Task: estimate the optB88-vdW result for a Se substitutional on N in Z-phase CrNbN (1 in 8).
Answer: mean density of states in a window of roughly ±0.4 eV centred on EF 0.453 states/eV per atom

Q: What does hybrid DFT (HSE06) give for Se substituting for P (site 3 of 4) in Hf4Ni3P8 in P-4m2 (12.5% Se)?
A: The mean density of states in a window of roughly ±0.4 eV centred on EF is 0.224 states/eV per atom.

Q: What does OFR2 give for a neutral Ta-on-Pt antisite (site 4 of 4) in Ta2Pt9In in P4/mmm (24-atom cell)?
A: The mean density of states in a window of roughly ±0.4 eV centred on EF is 0.509 states/eV per atom.

Q: What does DFT (r2SCAN) give for a Sn substitutional on Al (11-fold site) in δ-Ni2Al3 (1 in 18)?
A: The mean density of states in a window of roughly ±0.4 eV centred on EF is 0.253 states/eV per atom.